Calculated properties

formula	system	functional	remark	result
low-density a-InGaZnO4 model with ρ = 5.24 g·cm⁻³	O atom (of those within 4 Å) whose 1s level changes most at an O vacancy (charge 0)	r²SCAN with half a core hole	such values missed their lab check; a learned potential made the glass; some sites aren't minima in HSE06; some sites include a lasting rearrangement of the glass	centroid of the O K-edge X-ray absorption spectrum from 528 to 548 eV, broadened by 1 eV, aligned to the experimental peak of ZnO and averaged over the 4 O sites coordinated by 1 Ga and 2 Zn 539.01 eV; centroid of the O K-edge X-ray absorption spectrum from 528 to 548 eV, broadened by 1 eV, aligned to the experimental peak of ZnO and averaged over the 3 O sites coordinated by 1 Ga and 3 Zn 539.07 eV; centroid of the O K-edge X-ray absorption spectrum from 528 to 548 eV, broadened by 1 eV, aligned to the experimental peak of ZnO and averaged over the 5 O sites coordinated by 1 In and 2 Ga 538.92 eV; site-averaged O K-edge XANES centroid for O coordinated by 1 In + 1 Ga + 1 Zn (8 sites, range 528–548 eV, broadening 1 eV, aligned to the experimental ZnO peak) 538.81 eV; E_onset(defect) − E_onset(defect-free) for the O K edge of the same atom, averaged over 33 sites -0.32 eV; edge-onset shift ΔE in the O K-edge absorption spectrum versus the same atom in the defect-free host, lowest of 33 sites -0.86 eV
amorphous In-Ga-O with In:Ga = 1:1	O atom (of those within 4 Å) whose 1s level changes most at an O vacancy (charge +2)	r²SCAN with a full core hole	such values missed their lab check; a learned potential made the glass; some sites aren't minima in HSE06; some sites include a lasting rearrangement of the glass	centroid of the O K-edge X-ray absorption spectrum between 528 and 548 eV, broadened by 1 eV, aligned to the experimental peak of ZnO and averaged over the 3 sites where O is coordinated by 4 In 538.22 eV; centroid of the O K-edge X-ray absorption spectrum from 528 to 548 eV, broadened by 1 eV, aligned to the experimental peak of ZnO and averaged over the 9 O sites coordinated by 1 In and 2 Ga 538.80 eV; E_onset(defect) − E_onset(defect-free) for the O K edge of the same atom, averaged over 38 sites -0.01 eV; edge-onset shift ΔE in the O K-edge absorption spectrum versus the same atom in the defect-free host, lowest of 38 sites -1.07 eV; chemical shift of the O K absorption edge onset relative to the same atom with no defect (top of the range over 38 sites) 0.68 eV; 1σ spread in the O K-edge onset shift across 38 sites 0.45 eV